Calculated properties

| formula | space group | system | theory | remark | maximum zone-center phonon frequency (no LO-TO splitting) [cm⁻¹] |
|---|---|---|---|---|---|
| PdSnF6 (palladium tin fluoride) | R-3 | (0001) plane strained biaxially by +0.75% | r2SCAN | without LO-TO splitting | 552 |
| Ca1 Mg1 O6 W1 Y1 | Cm | - | SevenNet-0 (machine-learned potential) | without LO-TO splitting | 759 |
| cesium strontium bromide (CsSrBr3) | Pnma | - | HSE06 | without LO-TO splitting | 176 |
| In2PSb | P3m1 | - | r2SCAN | without LO-TO splitting | 315 |
| LiCu3TiTe4 (lithium copper titanium telluride) | P-43m | - | rev-vdW-DF2 | without LO-TO splitting | 330 |
| KRhSSe | R3m | - | N12 | without LO-TO splitting | 300 |
| CdAlPS | R3m | - | r2SCAN | without LO-TO splitting | 421 |
| intermetallic Zr2AuZn | Cmmm | - | PBEsol | without LO-TO splitting | 226 |